Computed values

DFT-r2SCAN run on intermetallic Er3Ni2Ga4 [P-6, hexagonal] finished: bulk modulus K = 100 GPa
DFT-r2SCAN run on zirconium titanium nitride (ZrTi3N) [Cmcm, orthorhombic] finished: bulk modulus K = 118 GPa
DFT-r2SCAN run on intermetallic BaZn3Al2 [Cmcm, orthorhombic] finished: bulk modulus K = 56 GPa
r2SCAN+U run on magnesium vanadium oxide (Mg3VO4) [P2/c, monoclinic] finished: bulk modulus K = 171 GPa
r2SCAN+rVV10 run on tin antimonide (Sn3Sb4) [R-3m, rhombohedral] finished: bulk modulus K = 44 GPa
DFT-r2SCAN run on Ba5(BO3)3(CN) [C2221] finished: bulk modulus K = 66 GPa
r2SCAN+rVV10 run on Ba4BiSbO [I4mm, tetragonal] finished: bulk modulus K = 35 GPa
DFT-r2SCAN run on magnesium aluminum boride (Mg2Al3B10) [P6/mmm, hexagonal] finished: bulk modulus K = 183 GPa
DFT-r2SCAN run on ZnV2O4 [Fd-3m] finished: bulk modulus K = 197 GPa
DFT-r2SCAN run on intermetallic ReAl [P4/nmm, tetragonal] finished: bulk modulus K = 238 GPa
r2SCAN+rVV10 run on magnesium tetraboride [Pnma, orthorhombic] finished: bulk modulus K = 165 GPa
r2SCAN+rVV10 run on Al4TiO8 [C2/m] finished: bulk modulus K = 187 GPa
DFT-r2SCAN run on barium indium nitride (Ba3InN) [Amm2, orthorhombic] finished: bulk modulus K = 21 GPa
DFT-r2SCAN run on Cd5ZnO6 [C2/m] finished: bulk modulus K = 152 GPa
DFT-r2SCAN run on intermetallic LuOs2Al10 [Cmcm, orthorhombic] finished: bulk modulus K = 132 GPa
r2SCAN+rVV10 run on intermetallic CaY2Pd3Al3 [Amm2, orthorhombic] finished: bulk modulus K = 92 GPa